Computed values

We ran r²SCAN+rVV10//rev-vdW-DF2 on acac dissociation from adsorbed Ir(acac)(CO)2 into Ir(CO)2* + acac* on H-precovered Ir(211) (5.5 H/nm²) (1.82 nm² cell, acac: acetylacetonate) (remark: the same calculation in rev-vdW-DF2 missed its lab check on clean surfaces' barriers) and found that its E_TS relative to the gas-phase reactant is -3.22 eV and its transition-state destabilisation relative to the clean surface, both energies referenced to the gas (positive = less stable) is 1.77 eV.
When the reaction N2H4* → 2 NH2* on Ru(10-15) precovered with 2.4 Me-amd per nm² (1.69 nm² cell, Me-amd: N,N'-dimethylacetamidinate) is calculated with RPBE//rev-vdW-DF2 (remark: any barrier to entering the layer is left out), the E_TS relative to the gas-phase reactant is 0.11 eV.
We ran RPBE//rev-vdW-DF2 on the formation of CH3C(CH3)OH* and H* from CH3CH(CH3)OH* on the Rh(111) slab with EtCp preadsorbed at a surface density of 1.9 nm⁻² (in-plane cell area 1.57 nm²) (remark: any barrier to entering the layer is left out) and found that its E_TS relative to the gas-phase reactant is 0.99 eV.
When the reaction CH3CH(CH3)OH* → CH3CH(CH2)OH* + H* on Mo(110) precovered with 1.7 C6H6 per nm² (1.75 nm² cell) is calculated with optB88-vdW//rev-vdW-DF2 (remark: the same calculation in rev-vdW-DF2 missed its lab check on clean surfaces' barriers; any barrier to entering the layer is left out), the E_TS relative to the gas-phase reactant is 0.09 eV.
When the reaction SiHCl3* → SiHCl2* + Cl* on Si-terminated C54-TiSi2(111) precovered with 17.6 Ti per nm² (1.36 nm² cell) is calculated with optB88-vdW//rev-vdW-DF2 (remark: the same calculation in rev-vdW-DF2 missed its lab check on clean surfaces' barriers; the program warned about an electronic state; the path may rise further; only an estimate, as no saddle converged; a reactant or product has no intact minimum; further bonds break past the saddle), the E_TS relative to the gas-phase reactant is -0.53 eV.
We ran RPBE//rev-vdW-DF2 on SiCl3CH3* dissociation into CH3* and SiCl3* on the Co/Si-terminated CoSi2(110) surface (remark: a lower path, on which other bonds change too, may exist) and found that its E_TS relative to the gas-phase reactant is 2.37 eV.
When the reaction Ru(tmm)(CO)3* → Ru(CH2C(CH)CH2)(CO)3* + H* on Al-terminated RuAl(100) precovered with 16.1 H per nm² (1.61 nm² cell, tmm: trimethylenemethane) is calculated with rev-vdW-DF2 (remark: this method missed its lab check on clean surfaces' barriers; any barrier to entering the layer is left out), the E_TS relative to the gas-phase reactant is -0.93 eV.
When the dissociation of SiH4* into SiH3* and H* on the Si-terminated (112) surface of tetragonal WSi2 precovered with 7.2 Si/nm² (in-plane cell area 1.24 nm²) is calculated with RPBE//rev-vdW-DF2, the E_TS relative to the gas-phase reactant is 1.02 eV and the transition-state destabilisation relative to the clean surface, both energies referenced to the gas (positive = less stable) is 0.33 eV.
When the splitting of surface-bound SiH2I2 into adsorbed SiHI2 and one hydrogen adatom on the silicon-terminated (10-12) face of NbSi2 precovered with 5.2 iodine atoms per square nanometer (in-plane cell area 1.53 nm²) is calculated with RPBE//rev-vdW-DF2 (remark: the surface itself rearranges; any barrier to entering the layer is left out), the E_TS relative to the gas-phase reactant is 1.38 eV.